* CCl3F3Si [#12], at 1 GPa: BEEF-vdW harmonic mean of the directional hole effective masses 2.734 m₀